First-principles data

crystal	symmetry	method	result
Hf(SeO4)2	No. 164	r2SCAN+rVV10	electron density of states mass 0.62 m_e; effective density of conduction states at 300 K 1.2e+19 per cm³; distance to the next conduction band 1.03 eV; hole mass 5.7 m_e; hole density of states mass 13 m_e; effective density of valence states at 300 K 1.1e+21 per cm³
Ba2CuMgMo2F14	No. 15	r2SCAN+U	net magnetic moment 0.2 μB/atom
BaSe2S	No. 113	r2SCAN+rVV10	hole mass (in the ab plane) 1.9 m_e; hole mass (along c) 2.4 m_e
Mg4Pd7Si6	No. 229	DFT (r2SCAN)	interband ε2 (0.5 eV) 36; interband ε2 (0.75 eV) 32; interband ε2 (1 eV) 46; interband ε2 (1.25 eV) 54; interband ε2 (1.5 eV) 44; interband ε2 (2 eV) 29
Sc3Cu4Ga2	No. 12	DFT (r2SCAN)	formation energy -0.4 eV/atom
Ba2BiTeO6	No. 225	DFT (r2SCAN)	unscreened plasma energy of free electrons 3.21 eV; lowest plasmon 1.30 eV; interband onset 2.07 eV; width of clear window above plasmon 0.76 eV; sunlight absorbed by an opaque piece 68 %; daylight through a 10 nm film 71 %
HfZrNb2	No. 35	DFT (r2SCAN)	quadrupole coupling size (Zr) 22.9 MHz; highest NQR line (Zr) 6.86 MHz
KMnAsCl6	No. 149	r2SCAN+U+rVV10	largest spin moment within a sphere 4.49 μB
C10H8CoN2O6V2	No. 2	r2SCAN+rVV10 shifted to the HSE06 gap	refractive index at 589 nm (at 39° from a) 1.84; refractive index at 589 nm (at 19° from b) 2.03; refractive index at 589 nm (at 51° from a) 2.06
LaCu12Be	No. 226	DFT (r2SCAN)	mean Bader basin volume (La) 21.6 Å³; mean Bader basin volume (Cu) 13.4 Å³; mean Bader basin volume (Be) 2.7 Å³
K2TlAsCl6	No. 146	r2SCAN+rVV10	formation energy -1.5 eV/atom
2H-NbSe2	No. 194	r2SCAN+rVV10	magnetisation 0.15 T; spin polarisation at Fermi level -62 %
Mg7Al10	No. 166	DFT (r2SCAN)	calculated band gap 0.0 eV
PbV(PO4)2	No. 12	r2SCAN+U	field gradient Vzz (P) -2.86 ×10²¹ V/m²; field gradient's asymmetry (P) 0.69
Sc2CrGa3	No. 194	DFT (r2SCAN)	site moments (Sc) -0.04 μB; site moments (Cr) 2.98 μB; site moments (Ga) -0.03 μB
Ce2CmO6	No. 164	DFT (r2SCAN)	reflectance (450 nm) 31 %; reflectance (550 nm) 27 %; reflectance (633 nm) 26 %; reflectance (650 nm) 26 %
Sr3ScHf2As6	No. 12	r2SCAN+rVV10	states at Fermi level with spin-orbit coupling 0.23 per eV per atom
Ti6MoRh5	No. 65	DFT (r2SCAN)	absorption of a small sphere in water (400 to 700 nm) 10 μm²/μm³; absorption of a small sphere in water (700 to 1350 nm) 4.9 μm²/μm³
Co5(TeO3)4Cl2	No. 15	r2SCAN+U+rVV10	volume 15 Å³/atom
As2TeSe6	No. 12	r2SCAN+rVV10	electrons per atom (filled shells, Se 4p) 4.3; band centre from the Fermi level (filled shells, Se 4p) -2.68 eV
W2CrMn5B2	No. 127	DFT (r2SCAN)	field gradient Vzz (B) -0.56 ×10²¹ V/m²; field gradient's asymmetry (B) 0.44; quadrupole coupling size (B) 0.550 MHz; highest NQR line (B) 0.283 MHz
Tl2Y2UTe6	No. 12	r2SCAN+rVV10	largest spin moment within a sphere 2.18 μB
YPt2Ag	No. 123	DFT (r2SCAN)	interband ε2 (0.5 eV) 6.7; interband ε2 (0.75 eV) 12; interband ε2 (1 eV) 25; interband ε2 (1.25 eV) 31; interband ε2 (1.5 eV) 46; interband ε2 (2 eV) 28
Nb3CrRu2	Cmmm	DFT (r2SCAN)	volume 15 Å³/atom